Calculated properties

crystal	space group	case	functional	remark	result
bare Co(0001) slab	-	C atom (in CH3; bonded to 3 H, and to 3 Co of the surface; one of 2 alike) of reacted GaMe3 (split into CH3Ga (on Co) and 2 × CH3 (on Co)), adsorption density 1.19 nm⁻²	PBEsol ΔSCF on r²SCAN+rVV10 geometries	not checked against measurements; other products may be lower	shift in carbon 1s binding energy from that of carbon bonded to 3 H and Ga in trimethylgallium vapour, on adding the work function of the surface without the adsorbate -0.58 eV
HfO₂ (hafnium dioxide)	P2₁/c, no. 14	baddeleyite-type, a < b < c setting, β = 100°, uniaxial strain ⊥ (010), no lateral cell relaxation	HSE06 on r²SCAN geometries	not checked against measurements	theoretical strength in uniaxial strain estimated at the r2SCAN peak-stress strain 23.1 GPa
reaction Rh(hfac)(CO)* → Rh(hfac)* + CO* on Rh(211)	-	hfac: hexafluoroacetylacetonate	RPBE//rev-vdW-DF2	this method puts whole depositions too far uphill	ΔEr (each adsorbed species calculated separately) -0.15 eV
WOI₃* → WI₃* + O* on the Si-terminated tetragonal WSi₂(112) surface	-	-	harmonic transition-state theory on RPBE//rev-vdW-DF2	the surface itself rearranges; the saddle has no imaginary mode on a rigid slab	log10(k1/s⁻¹), forward step, T = 200 °C 11.2; log10(k1/s⁻¹), forward step, T = 300 °C 11.4; log10(k1/s⁻¹), forward step, T = 400 °C 11.6; base-10 logarithm of the per-site reverse rate constant in s⁻¹ at 300 °C and unit coverages 1.3
Mo(110)-(2×1) with 0.5 ML of O in threefold hollow sites	-	N atom (in C6H18N3Ti; bonded to 2 C and Ti; one of 2 alike) of the adsorbed product of the step Ti(NMe2)4 → Ti(NMe2)3* + NMe2*, adsorption density 0.89 nm⁻²	r²SCAN+rVV10	the product may have lower forms	r(N-C) 1.45 Å; r(N-Ti) 1.92 Å; vertical distance above the highest heavy atom of the adsorbate-free surface 2.9 Å
amorphous Si₃N₄ with F and NH surface densities of 4.3 and 4.3 nm⁻², respectively	-	etch step (*N)SiF3 + HF(g) + NH3(g) → *NH + NH3(g) + SiF4(g) (HF breaking the last Si-N back bond, with NH3 as the proton's relay; once the site has reacted with 2 HF), Si site with initial Si-F bond lengths of 1.57, 1.58 and 1.58 Å and Si-N of 1.67 Å, cleavage of the 1.67 Å bond, 1.16 nm² surface cell	HSE06-D3(BJ)//r²SCAN+rVV10	not checked against measurements; its edge-sharing tetrahedra may be unusually reactive; one patch of a glass that a learned potential made; one site of one small amorphous model; the surface is metastable, as it has a lower form	ΣE(isolated products) − ΣE(isolated reactants) -0.30 eV; energy of reaction from infinitely separated reactants to surface-bound products prior to desorption -1.00 eV; energy required to desorb both gaseous products 0.69 eV
gas-phase ion-pair formation e⁻ + ZnEt2(py) → ZnEt(py)⁺ + C2H5⁻ + e⁻	-	py: pyridine	r²SCAN-D4//ωB97X-D3(BJ)	not checked against measurements	0 K thermochemical limit for the reaction 7.65 eV
Σ55 (9-52)[11-2] symmetric tilt grain boundary in bcc Nb	-	-	r2SCAN	not checked against measurements	work of separation 3.63 J/m2
In-Ga-O in the amorphous phase (In:Ga at. ratio 3:1)	-	Ga atom (bonded to 4 O at 1.82 to 1.84 Å), pristine, quenched model 3	r²SCAN with semicore states	such values missed their lab check; a learned potential made the glass	C_Q (e²qQ/h) of ⁷¹Ga 15.4 MHz
thermal ALD of CuAl2 on Al-terminated θ-CuAl2(001) from Cu(hfac)2, then AlCl3, then H2	-	doses: 10 Pa for 2 s then 100 Pa for 10 s then 100 Pa for 10 s, with 5 s purges, hfac: hexafluoroacetylacetonate	a mean-field microkinetic model on rev-vdW-DF2 (worse than guessing on published processes)	this model missed its lab check; the precursor already loosens a ligand as it lands; the model has no sink for the precursor's carbon, so any that stays limits growth; saturation is unsure, as dense layers rebuild the surface; no growth of CuAl2, with solid Al2O3 favoured; that may be false, as this functional puts deposition too far uphill	net Al GPC at 100 °C 0.00 atoms/nm²; net Cu GPC at 100 °C 0.00 atoms/nm²; net Al GPC at 200 °C 0.00 atoms/nm²; net Cu GPC at 200 °C 0.00 atoms/nm²
Al₇N₈Sc	Cm, no. 8	W in an interstitial position, chemically ordered alloy	DD-RSH-CAM	-	distance between W and its nearest neighbor N in the 0 charge state 2.20 Å
NiSi (nickel monosilicide)	Pnma, no. 62	interstitial H diffusion, highest TS for [010] diffusion, H coordination: 2 Ni + 1 Si	r2SCAN	-	minimum H-Ni distance 1.53 Å; minimum H-Si distance 1.78 Å; shortest distance from H to any Ni site of the undistorted host lattice 1.34 Å; H jump distance 2.08 Å
gaseous Hf(O)H2⁻	-	doublet, anion of: dihydridooxohafnium	ωB97X-D3(BJ)	-	Hf Hirshfeld charge 0.09 e; O Hirshfeld charge -0.58 e; partial charge per H atom (Hirshfeld) -0.25 e; Hirshfeld spin population on the Hf atom 0.96; Hirshfeld spin population on the O atom 0.00; Hirshfeld atomic spin population of each H 0.02
calcium–vanadium neutral-atom pair in isolation	-	state: lowest found, ratio: interaction energy / unscreened nuclear repulsion energy	scalar-relativistic r²SCAN	not checked against measurements; r2SCAN's free V atom has a configuration that isn't the lowest in CCSD(T)	screening function of the repulsive pair potential at 1.4 Å 0.00275; screening function of the repulsive pair potential at 1.5 Å 0.00184; screening function of the repulsive pair potential at 1.6 Å 0.00119; screening function of the repulsive pair potential at 1.8 Å 0.000451; screening function of the repulsive pair potential at 2 Å 7.59e-05; screening function of the repulsive pair potential at 2.2 Å -0.000139
α-aluminium oxide	-	C atom occupying an Al lattice site, charge 0, spin 1/2, about C3 symmetry, nucleus: Al with 6 O at 1.76 to 2.19 Å, 2.95 Å from the atom with the most spin, mean of 3 alike	HSE06	the isotropic part lacks core polarization	²⁷Al isotropic hyperfine coupling constant 8.40 MHz; axial part b of the aluminum-27 hyperfine interaction (A∥ = A_iso + 2b) 1.21 MHz
wurtzite gallium mononitride	-	As atom occupying a N lattice site neighboring H in an interstitial position, overall spin moment 1 μB when the defect charge is 0, 0 μB when it is -1, metastable arrangement when it is 0	HISS	one charge is never the lowest (negative U); other motions may carry the capture; the carrier moves to other atoms on the way, and a lower barrier may exist; such barriers missed their lab check, and real ones can be far lower	non-radiative hole-capture barrier by Marcus theory, starting from charge state -1 0.38 eV